| crystal | space group | system | method | remark | result |
|---|---|---|---|---|---|
| MgLa2Y | I-4m2 | (100) surface plane, 9.9 Å film | r²SCAN | doubtful | mean distance to the nearest neighbour 3.404 Å; shortest distance between two atoms 3.300 Å |
| MnFeCoPd | P4mm | - | GGA-PBEsol | - | lattice constant a 2.723 Å; lattice constant c 6.505 Å; density 9.507 g/cm³; mean distance to the nearest neighbour 2.453 Å; shortest distance between two atoms 2.352 Å |
| Nb10C7 | C2/m | (110) surface plane, 9.7 Å film | HSE | - | work function 3.80 eV |
| Ba4H4Se4I3Br | Cm | - | r²SCAN+D3(BJ) | doubtful: it includes the strain energy of another functional's geometry | formation energy -1.50 eV/atom |
| Ca2AgAl7 | P4mm | point defect V_Ag^{0}, 40-atom cell | MS-PBEl | - | density of states within about 0.4 eV of the Fermi level 0.261 states/eV per atom |
| In3Al3P2As4 | C222 | point defect As_Al^{0} (next to 4 As), 24-atom cell | r²SCAN50 | doubtful: the k-mesh, or the interpolation on it, may be too coarse | calculated widest gap near the Fermi level 1.715 eV; calculated gap between filled and empty levels 1.715 eV |
| GaAl5As3Sb3 | P3m1 | point defect S_As (next to 1 Al and 3 Ga), 1 in 12 | DFT-LDA | doubtful: the moment doesn't fit the electron count, so bands are partly filled on this k-mesh | calculated gap between filled and empty levels 0.000 eV |
| GaGeTe3 | P-31m | - | r²SCAN+D3(BJ) | - | elastic constant C44 6.45 GPa; Poisson's ratio (Hill average) 0.279 |
| CoCl3 | - | 2D form | mBEEF | - | electron affinity 5.58 eV |
| Ag5Se | P-62m | - | GGA-PBEsol | - | density of states within about 0.2 eV of the Fermi level 0.148 states/eV per atom |
| LaGa3 | C2/m | - | GGA-PBEsol | - | density of states within about 0.2 eV of the Fermi level 0.237 states/eV per atom |
| VPt5Ni6 | Immm | (001) surface plane, 5.6 Å film | MGGAC | doubtful | magnetic moment 0.37 μB/atom |
| Hg2NiTeO6 | R-3 | point defect V_O^{0}, 40-atom cell, from the pure elements | HSE | not the ground state; doubtful: it includes the strain energy of another functional's geometry | formation energy 2.41 eV |
| La2Au4CuGa3 | P-4m2 | point defect Ni_Au (site 2 of 3), 1 in 16 | GGA-PBEsol | - | density of states within about 0.4 eV of the Fermi level 0.593 states/eV per atom |
| W2Co2NiRh | C2 | - | HSE | doubtful: it includes the strain energy of another functional's geometry | formation energy 0.30 eV/atom |
| ordered GaP0.25As0.5Sb0.25 | P-4m2 | point defect N_As, 1 in 8 | HSE | - | calculated widest gap near the Fermi level 0.482 eV; calculated gap between filled and empty levels 0.482 eV |
| Ti2VSi2Ge | Cmmm | - | r²SCAN | - | density of states within about 0.2 eV of the Fermi level 0.556 states/eV per atom |
| UBi2 | P4/nmm | (100) surface plane, 4.4 Å film | PBEsol+SOC | not the ground state | density of states within about 0.2 eV of the Fermi level 2.317 states/eV per atom; largest spin moment on one atom 1.689 μB; largest orbital moment on one atom, in size 3.082 μB |
| Rb2PtBr2I4 | I4/mmm | neutral Br interstitial, 36-atom cell, from the pure elements | PET-OMat-S (machine-learned potential) | - | formation energy 0.33 eV |
| GaAlS2Se | Cm | - | HISS | - | electron effective mass 0.26 m_e |
| Sc3Rh2Al | P4/mmm | - | r²SCAN | - | volume 17.5 Å³/atom |
| CaAuAs | P-6m2 | (11-20) surface plane, 15.2 Å film | HSE12s | - | work function 3.89 eV |
| Pd2Au5Ag2 | - | (001) slab, about 8 Å thick (on the ordered crystal's own axes), with Hg for the outermost Au | GGA-PBEsol | - | work function 4.52 eV |
| MgCdZnO3 | C2/m | In substituting for Cd, 12.5% In | HLE17 | - | calculated widest gap near the Fermi level 1.607 eV; calculated gap between filled and empty levels 0.000 eV |